Q: What does DFT (r2SCAN) give for N<sub>5</sub>Nb<sub>2</sub>Ti<sub>2</sub>Zr (#107)?
A: The lattice constant a is 3.094 Å, the lattice constant c is 22.13 Å, the density is 6.944 g/cm³, the mean distance to the nearest neighbour is 2.135 Å and the shortest distance between two atoms is 2.028 Å.

Q: What does rev-vdW-DF2 give for the (110) surface of GeSiC (I41md) (3.6 Å film)?
A: The work function is 4.67 eV.

Task: estimate the hybrid DFT (HSE06) result for the (10-11) surface of Au6AgSn8 (R-3) (13.1 Å film).
Answer: work function 4.39 eV

Q: What does hybrid DFT (HSE06) give for the (11-20) face of AuPSr (#187) (4.3 Å thin film) (remark: doubtful: it includes the strain energy of another functional's geometry)?
A: The surface energy is 0.82 J/m2.